DFT results

DFT-r2SCAN run on hexagonal AlW2TiC2 [No. 194], (0001) biaxial strain, ε∥ = +3%, ε⊥ = 0 finished: density of states within about 0.4 eV of the Fermi level = 0.449 states/eV per atom, energy relative to the unstrained cell = 38.20 meV/atom, mean in-plane stress, positive in tension = 15.70 GPa
DFT-r2SCAN run on Cd6Se5Te [C2/m], at 2 GPa finished: density of states within about 0.4 eV of the Fermi level = 0.197 states/eV per atom
DFT-HSE06 run on V4O9 [Pnma] (remark: doubtful: the cell isn't fully relaxed) finished: density of states within about 0.4 eV of the Fermi level = 0.054 states/eV per atom, spin polarisation near the Fermi level = 99.99 %, largest spin moment on one atom = 1.089 μB
DFT-PBEsol run on tetragonal Pd9CoFe2 [No. 123], strained +6.75% in shear between [001] and [100] finished: density of states within about 0.4 eV of the Fermi level = 1.133 states/eV per atom, spin polarisation near the Fermi level = -52.48 %, largest spin moment on one atom = 3.225 μB, energy relative to the unstrained cell = 21.81 meV/atom, shear stress = 7.467 GPa
vdW-DF run on G-phase Al12Mn, under biaxial strain of +0.75% in the (001) plane finished: density of states within about 0.4 eV of the Fermi level = 0.297 states/eV per atom
DFT-PBEsol run on rhombohedral In4Ti7 [No. 166], +1% uniaxial deformation along [0001] finished: density of states within about 0.4 eV of the Fermi level = 1.335 states/eV per atom, spin polarisation near the Fermi level = -3.25 %, energy relative to the unstrained cell = 0.793 meV/atom, uniaxial stress, positive in tension = 1.852 GPa
DFT-HSE06 run on orthorhombic NiTiSc [No. 62] finished: density of states within about 0.4 eV of the Fermi level = 0.444 states/eV per atom, shear modulus (Hill average) = 49.80 GPa, Young's modulus (Hill average) = 130.7 GPa, Poisson's ratio (Hill average) = 0.312, longitudinal speed of sound in a polycrystal = 6.029 km/s, transverse speed of sound in a polycrystal = 3.151 km/s
HSE12 run on triclinic Sn3Ga2Cd2 [No. 1] finished: density of states within about 0.4 eV of the Fermi level = 0.358 states/eV per atom